Simulation summary

SrZrO3 (Imma) by r2SCAN -> absolute value of the nuclear quadrupole coupling constant of zirconium 8.04 MHz, highest NQR transition frequency for Zr 2.29 MHz